Computed values

At the r2SCAN+rVV10//rev-vdW-DF2 level, Rh(111) slab with a NH3 adsorbate layer (slab cell with a surface area of 1.01 nm²) (remark: the slab's lower magnetic state isn't used) shows a mean adsorption energy per adsorbate (negative if bound) (7.0 per nm²) of -0.71 eV.

At the HSE06 level, a regular Si-Si bond site in the near-interface region of SiO2 on (001)-oriented Si0.75Ge0.25 pseudomorphically strained to Si (1.6 Å into the Si0.75Ge0.25 from interface 1, total charge 0, reaction: Si-Si + HCl → Si-Cl + H-Si) (remark: one path at one site in one model; not checked against measurements) shows a reaction energy (final less initial state) of 0.49 eV.